Calculated properties

Q: What does r2SCAN+rVV10 give for C11H9CdN7O4 [P-1]?
A: The formation enthalpy is -0.1 eV per atom.

Task: estimate the r2SCAN+rVV10 result for K3AmAs2S8 [C2/c].
Answer: formation enthalpy -1.0 eV per atom

Q: What does r²SCAN give for LaYAg3 [Cmcm, orthorhombic]?
A: The formation enthalpy is -0.3 eV per atom.

Task: estimate the r2SCAN+rVV10 result for thallium cyanamide (Tl2CN2) [P-1, triclinic].
Answer: formation enthalpy 0.1 eV per atom

Task: estimate the r2SCAN+rVV10 result for C30H44N2O4 [P-1, triclinic].
Answer: formation enthalpy -0.2 eV per atom

Q: What does r2SCAN+U give for Ba2CoF6 [Cmce, orthorhombic]?
A: The formation enthalpy is -3.6 eV per atom.

Task: estimate the r2SCAN+rVV10 result for K2Pu2HfSe6 [C2/m].
Answer: formation enthalpy -1.7 eV per atom

Task: estimate the r²SCAN result for YAgSn [P63mc].
Answer: formation enthalpy -0.7 eV per atom

Q: What does r²SCAN give for ScFeGe3 [Pbcm]?
A: The formation enthalpy is -0.3 eV per atom.

Task: estimate the r2SCAN+U result for CuNi2F6 [C2/m, monoclinic].
Answer: formation enthalpy -2.1 eV per atom

Q: What does r²SCAN give for Ti8RhCu3 [P4/mmm, tetragonal]?
A: The formation enthalpy is -0.2 eV per atom.

Task: estimate the r²SCAN result for Mg2Pd3In2 [R-3m, rhombohedral].
Answer: formation enthalpy -0.6 eV per atom